With r2SCAN, we obtain for cleavage through a sheet of Mn on Ta sites in the (10-10) plane of TaN (P-6m2) (WC-type structure, 2.95 Mn per nm² or 1 per 4 primitive cells of the plane, neutral cell, cut between atomic planes 1.70 Å apart, with N outermost on one side and Ta on the other) (remark: r2SCAN probably overstates the clean faces' magnetism) a traction at a rigid opening displacement of 2.2 Å of 2.86 GPa.
With LAK on r²SCAN geometries, we obtain for an O atom (bonded to 3 In and 1 Ga; 3.68 Å from the defect) at an O vacancy (charge +2; the missing O was bonded to 3 In and 1 Ga; nearest metals In at 2.1 Å, Ga at 2.4 Å, In at 2.5 Å, In at 2.7 Å and Ga at 3.3 Å) in amorphous In-Ga oxide (In:Ga = 3:1) (remark: such values missed their lab check; a learned potential made the glass) a C_Q(¹⁷O) of 2.00 MHz.
Calculations on lead-site silicon (Si_Pb) in B1 lead selenide (Δμi = 0 for all elements, relative to the elemental phases) with r²SCAN+rVV10 with HSE06 band edges (remark: not checked against measurements) yield a defect formation energy with EF halfway between the VBM and CBM of 1.77 eV and a preferred defect charge q with the electron chemical potential at mid-gap of 2 e.
With r²SCAN on HSE06 geometries, we obtain for the lithium-sulfur pair (Li_Ga–S_O) in beta-gallium oxide (C2/m, #12) (charge +1, spin 1/2, on the Ga site with 4 O at a mean 1.84 Å and the O site with 3 Ga at a mean 1.91 Å, about C1 symmetry, nucleus: O with 1 S at 1.59 Å, 1 Ga at 1.94 Å and 1 Li at 1.94 Å, 1.59 Å from the atom with the most spin) (remark: this charge is never the stable one; in a test radical the isotropic part was over 25% off the all-electron value) an isotropic part of the ¹⁷O hyperfine tensor of -21.9 MHz and a ¹⁷O anisotropic HFCC A_aniso (A∥ = A_iso + 2A_aniso) of -24.6 MHz.
Calculations on the reaction H2* → 2 H* on Al/Cu-terminated θ-CuAl2(101) with optB88-vdW//rev-vdW-DF2 (remark: the same calculation in rev-vdW-DF2 missed its lab check; only an estimate, as no saddle converged) yield an activation energy from the adsorbed reactant of 0.79 eV and an ETS relative to the gas-phase reactant of 0.73 eV.
Calculations on a C atom (in C5H4N; bonded to H and 2 C; 3.1 Å above the adsorbate-free surface's top heavy atom; one of 2 alike) of reacted pyridine (split into C5H4N (on O and Pt) and H (on Pt)) on O-covered Pt(111) (0.25 ML, fcc sites, 2×2) (θ = 0.94 nm⁻²) with RPBE ΔSCF on r²SCAN+rVV10 geometries (remark: not checked against measurements; other products may be lower) yield a core-level C 1s binding-energy shift (relative to C bonded to H and 2 C in gaseous pyridine, the lower in binding energy of 2 such, after adding the adsorbate-free surface's work function) of -1.19 eV.
With LAK on r²SCAN geometries, we obtain for GaAlAs2 (space group P-4m2) in which Si replaces 3.12% of the As atoms (6.8×10²⁰ cm⁻³) (ordered alloy, neutral dopants in a periodic supercell, undoped r2SCAN lattice parameters, without SOC) (remark: not checked against measurements) an εv − εF for the undoped host with a jellium background at matched hole concentration of 0.185 eV.
With transition-state theory on HSE06-D3(BJ)//r²SCAN+rVV10, we obtain for the reaction O-H* + Si2Cl6 → O-Si(SiCl3)Cl2* + HCl (first ligand exchange; SiCl3 = trichlorosilyl) on α-quartz SiO2(10-10) with 7.6 vicinal silanols per nm² (simulation box cross-sectional area: 1.31 nm2) (remark: r2SCAN+rVV10 missed its lab check on barriers) a log10 k for the surface reaction of the adsorbed reactant (k in s⁻¹, 300 °C) of 6.1 and a log10 k for the surface reaction of the adsorbed reactant (k in s⁻¹, 400 °C) of 6.9.